Calculated properties

Task: estimate the r2SCAN+rVV10, averaged at 300 K result for SnTiO₃ (P3̄1m).
Answer: average effective mass of holes 0.79 m₀

Q: What does DFT-r2SCAN give for MoRa₂O₅ (Pna2₁)?
A: The ΔHf is -2.7 eV atom⁻¹.

Q: What does r2SCAN+rVV10 give for Ru₃Y₄Cl₂ (I4/mmm)?
A: The atomic volume is 21 A^3/atom.

Q: What does DFT-r2SCAN give for PbGeO3 (Pm-3m)?
A: The net magnetic moment μ is 0.0 Bohr magnetons per atom.